We ran optB88-vdW//rev-vdW-DF2 on the reaction Al(dmap)Cl* → Al(dmap)* + Cl* on Al-terminated θ-CuAl2(001) (dmap: 1-dimethylamino-2-propoxide) (remark: the same calculation in rev-vdW-DF2 missed its lab check; the surface itself rearranges; an earlier saddle may be higher) and found that its Ea from the adsorbed reactant is 0.44 eV.

When the reaction Ru(tmm)(CO)3 → Ru(tmm)(CO)2* + CO* (Ru(tmm)(CO)3 = tricarbonyl(trimethylenemethane)ruthenium) at a full inhibitor layer of butanethiol (bound by BuSH → C4H9S* + H*; 5.1 per nm²) on bare C54-TiSi2(001) slab (1.57 nm² supercell) is calculated with r2SCAN+rVV10 (remark: not checked against measurements; a surface atom is drawn up, over an unknown barrier; from a constrained structure, not a true saddle; other bonds change too; the slab has a lower form), the apparent activation energy relative to the separated reactants is 3.50 eV, the activation barrier relative to the adsorbed state is 3.93 eV and the ETS(inhibited) − ETS(uninhibited), each at its best site is 5.89 eV.

When the reaction Ni(iPr-amd)2* → Ni(CH3CH(CH3)NC(CH3)NC(CH3)CH3)(iPr-amd)* + H* on Al/Ni-terminated NiAl(110) precovered with 2.4 CH3 per nm² (1.64 nm² cell, iPr-amd: N,N'-diisopropylacetamidinate) is calculated with r2SCAN+rVV10//rev-vdW-DF2 (remark: the same calculation in rev-vdW-DF2 missed its lab check on clean surfaces' barriers; the surface itself rearranges; the clean surface was searched harder than the layer), the transition-state energy relative to that on the clean surface, both referenced to the gas phase is 0.04 eV.

When gaseous YCp2(iPr) is calculated with PBE0-D3(BJ), the shortest centre–ligand Y–C bond length is 2.368 Å, the maximum centre–ligand Y–C bond distance is 2.641 Å, the intrinsic atomic orbital partial charge on the central yttrium is 1.20 e and the Q_Bader of the central Y is 1.91 e.